Computed values

[RPBE] Ta_Al at the Σ3 (112)[11̄0] STGB in CsCl-type IrAl, one solute per 0.88 nm² of boundary area (remark: not checked against measurements): E_seg at the most stable segregation site, relative to a substitutional site in bulk IrAl (negative if bound) = -0.86 eV